Calculated properties

the gas-phase dissociative ionization e⁻ + TeMe(NHtBu) → Te(NHtBu) + CH3⁺ + 2 e⁻ was studied in CCSD(T)//ωB97X-D3(BJ) (remark: not checked against measurements), where its 0 K thermochemical threshold energy equals 11.96 eV.
Within CCSD(T)//ωB97X-D3(BJ), the reaction Rh(SiH3)(CO)3(g) + e⁻ → Rh(CO)3⁺(g) + SiH3(g) + 2e⁻ (remark: not checked against measurements) is found to have a 0 K thermochemical threshold energy of 10.33 eV.
the gas-phase dissociative electron attachment e⁻ + LaCp2H → LaCpH + Cp⁻ was studied in ωB97M-V//ωB97X-D3(BJ) (remark: not checked against measurements), where its 0 K thermochemical threshold energy equals 2.68 eV.
Within ωB97M-V//ωB97X-D3(BJ), the gas-phase dissociative electron attachment e⁻ + Mg(NEtMe)2 → Mg(NEtMe) + NEtMe⁻ (remark: not checked against measurements) is found to have a 0 K thermochemical threshold energy of 2.48 eV.
Within PBE0-D3(BJ)//ωB97X-D3(BJ), the gas-phase ion-pair formation e⁻ + YH(tBu)2 → YH(tBu)⁺ + tBu⁻ + e⁻ (remark: not checked against measurements) is found to have a 0 K thermochemical threshold energy of 7.97 eV.
Within B2GP-PLYP-D3(BJ)//ωB97X-D3(BJ), the gas-phase dissociative ionization e⁻ + SeCl(NMe2) → SeCl + NMe2⁺ (rearranged) + 2 e⁻ (remark: not checked against measurements) is found to have a 0 K thermochemical threshold energy of 8.09 eV.
the gas-phase ion-pair formation e⁻ + MoO2(NMe2)2 → MoO2(NMe2)⁻ + NMe2⁺ (rearranged) + e⁻ was studied in B2GP-PLYP-D3(BJ)//ωB97X-D3(BJ) (remark: not checked against measurements), where its 0 K thermochemical threshold energy equals 7.85 eV.
the gas-phase ion-pair formation e⁻ + Ge(OH)(iPr-amd) → Ge(iPr-amd)⁺ + OH⁻ + e⁻ (iPr-amd: N,N'-diisopropylacetamidinato) was studied in B2GP-PLYP-D3(BJ)//ωB97X-D3(BJ) (remark: not checked against measurements), where its 0 K thermochemical threshold energy equals 7.89 eV.
the gas-phase dissociative ionization e⁻ + BCpMe2 → BCpMe⁺ + CH3 + 2 e⁻ was studied in CCSD(T)//ωB97X-D3(BJ) (remark: not checked against measurements), where its 0 K thermochemical threshold energy equals 8.64 eV.
Within r2SCAN-D4//ωB97X-D3(BJ), the gas-phase ion-pair formation e⁻ + La(NH2)(OiPr)2 → La(OiPr)2⁺ + NH2⁻ + e⁻ (remark: not checked against measurements) is found to have a 0 K thermochemical threshold energy of 7.77 eV.
Within ωB97M-V//ωB97X-D3(BJ), the gas-phase dissociative electron attachment e⁻ + As(NEtMe)2(OH) → As(NEtMe)2 + OH⁻ (remark: not checked against measurements) is found to have a 0 K thermochemical threshold energy of 1.97 eV.
the gas-phase dissociative ionization e⁻ + LaCp2Br → LaCp2⁺ + Br + 2 e⁻ was studied in B2GP-PLYP-D3(BJ)//ωB97X-D3(BJ) (remark: not checked against measurements), where its 0 K thermochemical threshold energy equals 9.46 eV.